Calculations on W_{Hf}-V_{Zr} in ordered Hf0.5Zr0.5O2 in Pc, monoclinic (an ordered alloy) with DFT (r2SCAN) (remark: some electrons of W_Hf–v_Zr(-7) may be the host's own; W_Hf–v_Zr(-7) may not be converged; a level of W_Hf–v_Zr may be missing) yield a metastable trap level Et − Ev (6-/7-) of 4.46 eV.